[HSE06] monoclinic Mg3Zn3SiO8 (No. 12): mean electron mass = 0.32 m_e
[PBEsol] cubic Ba2AlNbO6 (No. 225), in the Ba2AlBiO6 lattice (remark: without LO-TO splitting): top optical phonon = 695 cm-1